DFT results

Rh1 Sr1 Zn1(100) slab (P4/nmm), slab thickness = 9.0 Å / AM05 / work function: 2.24 eV
Ni3 Sr2(100) slab (Immm), slab thickness = 8.4 Å / MGGAC / work function: 2.72 eV
ScHf2N3 (P-3m1), (10-10) surface, 13.7 Å film / optB86b-vdW / work function: 4.27 eV
Au3 Ba2(10-11) slab (R-3m), slab thickness = 12.2 Å / PBEsol+D3 / work function: 2.04 eV